AlMe2Cl adsorbed on chlorinated rutile TiO2(110), with 2.6 terminal Cl and 2.6 bridging Cl per nm², molecular adsorption, coverage 0.87 nm⁻² by r2SCAN+rVV10 (remark: at best metastable, as a reacted form is lower in r2SCAN+rVV10) => min. d(Cl–Ti), adsorbate Cl to surface Ti 2.48 angstrom, min. d(Al–O), adsorbate Al to surface O 1.89 angstrom, largest change in Al-Cl bond length on adsorption 0.247 angstrom, largest change in Al-C bond length on adsorption 0.017 angstrom
HfCp2Cl2 adsorbed on TiN(111), with a full layer of O in the places of the next N, molecular adsorption, coverage 1.08 nm⁻² by rev-vdW-DF2 (remark: an idealized termination; a bond of the surface opens) => min. d(Cl–Ti), adsorbate Cl to surface Ti 2.39 angstrom
SiCl$_{4}$ adsorbed on the Si-terminated TiSi(210) surface (b < c < a) by rev-vdW-DF2 => minimum bond length from adsorbed-species chlorine to surface titanium 2.72 angstrom, maximum Cl-Si bond length within the adsorbate 2.09 angstrom
adsorbed Cl$_{2}$ on the clean (001) surface of C54-TiSi$_{2}$, coverage 0.64 per nm², reacted: split into 2 × Cl (on Ti), 1 Cl-Cl bond opened by r2SCAN+rVV10 (remark: the thin slab distorts; the surface is metastable, as it has a lower form) => min. d(Cl–Ti), adsorbate Cl to surface Ti 2.26 angstrom